Relaxed structures from a DFT study of Zn on Y's site in Y2O3 (Ia-3); on the Y site with 6 O at a mean 2.28 Å

They can include metastable forms, forms that only their symmetry keeps from distorting, and reference structures, such as a clean host or a free molecule. Many lattices were held, and may come from another functional. Learned potentials proposed many of the starting structures, and made any amorphous part.

A supercell with the defect (96 O, 63 Y and 1 Zn atoms, charge -2, net moment 1 μB), relaxed in HSE06:
160
Lattice="0 -10.6089 -10.6089 -10.6089 10.6089 0 10.6089 0 -10.6089" pbc="T T T"
O 6.792 -6.684 -20.171
O 9.553 -9.126 -19.835
O 1.38 -1.03 -19.702
Y 7.605 -5.304 -18.564
Y -2.299 -0.001 -18.57
Y 5.296 -2.64 -18.225
Y 0.002 2.644 -18.233
O 9.221 -6.362 -17.411
O 3.92 -4.255 -17.401
O 1.379 1.045 -17.387
O 6.342 -6.795 -17.295
O 1.04 -3.808 -17.283
O -1.037 -1.487 -17.286
O 6.786 -3.924 -16.961
O 3.812 -1.379 -16.943
O -1.49 1.379 -16.95
Y 7.94 -7.615 -15.903
Y 0.005 -5.314 -15.898
Y 5.3 -5.315 -15.903
Y 10.605 -5.307 -15.915
Y 2.651 -3 -15.913
Y -2.653 -2.293 -15.907
Y -0.001 0.006 -15.912
Y 5.304 0.003 -15.908
Y 2.65 2.306 -15.909
O 3.801 -6.682 -14.857
O -1.487 -3.91 -14.865
O 9.111 -3.934 -14.886
O 1.491 -1.376 -14.866
O -3.826 1.375 -14.862
O 3.912 -9.576 -14.472
O 4.262 -3.807 -14.532
O -4.255 -1.491 -14.525
O 6.334 -1.485 -14.532
O 1.046 1.491 -14.525
O -1.049 3.8 -14.533
O 6.676 -6.349 -14.427
O 1.381 -4.247 -14.417
O -1.376 -1.037 -14.418
O 3.921 1.045 -14.411
Y 5.26 -7.982 -13.559
Y -0.002 -2.65 -13.608
Y -2.304 -5.303 -13.254
Y 3.012 -5.291 -13.254
Y -2.996 0.009 -13.251
Y 2.302 0.003 -13.257
Y 7.6 0.003 -13.261
Y -2.304 5.308 -13.266
Y 0.029 -8.001 -12.936
Y -5.332 -2.632 -12.911
Y 5.305 -2.644 -12.908
Y 0.003 2.655 -12.906
Zn -7.604 0.588 -12.74
O 1.402 -6.357 -12.112
O -3.933 -4.25 -12.092
O 6.68 -4.244 -12.103
O -6.706 -1.074 -12.086
O 3.923 -1.03 -12.096
O -1.353 1.036 -12.097
O 1.39 4.254 -12.093
O 4.317 -6.678 -11.991
O -1.044 -3.81 -11.989
O 1.047 -1.488 -11.99
O -4.173 1.519 -11.988
O 6.339 1.497 -11.982
O 4.263 3.812 -11.982
O -1.082 6.747 -12.004
O -3.83 -1.363 -11.653
O 6.792 -1.375 -11.65
O -1.475 3.917 -11.653
O 1.449 -9.239 -11.622
O -1.491 -6.683 -11.647
O 3.818 -3.889 -11.646
O 1.499 1.381 -11.648
Y 2.722 -7.644 -10.668
Y -5.308 -5.298 -10.608
Y 0.013 -5.327 -10.617
Y 5.316 -5.272 -10.593
Y -2.662 -2.991 -10.614
Y -7.993 -2.29 -10.639
Y 2.649 -2.298 -10.603
Y 0.004 -0.001 -10.6
Y 5.305 0.003 -10.604
Y -5.351 0.07 -10.638
Y -2.633 2.316 -10.595
Y 7.971 2.301 -10.609
Y 2.65 3.004 -10.6
Y 0.008 5.325 -10.624
Y -2.631 7.611 -10.622
O 1.49 -3.929 -9.579
O -1.488 -1.381 -9.58
O 3.812 1.379 -9.566
O -3.796 3.944 -9.55
O -6.797 1.406 -9.473
O 1.497 6.676 -9.543
O -1.508 9.22 -9.543
O 1.054 -6.808 -9.242
O -4.263 -3.812 -9.227
O -6.348 -1.461 -9.222
O 4.265 -1.493 -9.232
O -1.029 1.484 -9.228
O 1.04 3.812 -9.23
O -4.232 6.818 -9.219
O -1.385 -4.264 -9.126
O 1.381 -1.055 -9.115
O 6.681 1.043 -9.116
O -3.926 1.071 -9.118
O -6.666 4.262 -9.13
O 3.923 4.259 -9.114
O -1.369 6.348 -9.12
Y -0.009 -2.657 -8.298
Y 5.301 2.646 -8.301
Y -5.295 2.665 -8.285
Y 0.008 7.966 -8.31
Y 2.304 -5.324 -7.976
Y -2.31 0.002 -7.953
Y 2.299 5.304 -7.951
Y -7.608 0 -7.95
Y 3.001 -0.003 -7.943
Y -2.987 5.317 -7.949
Y 0.002 2.645 -7.594
Y -5.3 7.959 -7.604
O -3.941 -1.037 -6.793
O 1.383 1.044 -6.827
O -1.376 4.274 -6.783
O -6.672 6.327 -6.82
O -3.918 9.563 -6.79
O 1.034 -3.862 -6.719
O -1.087 -1.495 -6.71
O -6.34 1.504 -6.653
O 4.268 1.474 -6.696
O -4.248 3.829 -6.672
O 3.826 -1.398 -6.364
O -1.526 1.396 -6.378
O -9.118 3.91 -6.355
O 1.49 3.937 -6.356
O -3.81 6.691 -6.337
Y -2.645 -2.3 -5.304
Y 0.028 0.007 -5.252
Y 5.278 -0.01 -5.29
Y 2.617 2.283 -5.272
Y -2.643 3.005 -5.296
Y -5.307 5.313 -5.301
Y -7.987 7.602 -5.314
O 1.307 -1.544 -4.495
O -3.821 1.389 -4.254
O -6.793 3.921 -4.259
O 0.905 1.665 -4.066
O -1.08 3.855 -3.909
O -6.345 6.79 -3.923
O -1.42 -1.034 -3.806
O -3.936 4.267 -3.802
O -9.222 6.294 -3.817
Y 0.043 -2.606 -3.018
Y -5.306 2.657 -2.997
Y -7.606 5.308 -2.654
O -1.402 1.043 -1.495
O -9.723 8.914 -1.227
O -6.801 6.676 -1.039
Y 0.015 -0.049 -0.064
